DFT-PBEsol predicts that Sn on Nb's site in Nb (Im-3m) (remark: this method makes the host too soft in shear; this method missed its lab check) has a rate of change of formation energy with (110) in-plane biaxial tensile strain of -16 meV/% and a strain derivative of the defect formation energy under uniaxial tension along [100] of -10 meV/%.